With RPBE, we obtain for NbP (110) in I4<sub>1</sub>md (thickness t = 4.7 Å) a work function Φ of 4.34 eV.
With r²SCAN, we obtain for TaNbCN (11-20) in P3m1 (thickness t = 6.0 Å) a work function Φ of 4.09 eV.